Simulation summary

With DFT (r2SCAN), we obtain for trigonal Ge₂In₂O₈Sr (P3̄) (remark: doubtful) a hole mass (harmonic mean over directions) of 6.509 m_e. With r²SCAN+rVV10, we obtain for rhombohedral Cl₆InLi₂Rb (R3̄) a hole mass (harmonic mean over directions) of 1.613 m_e.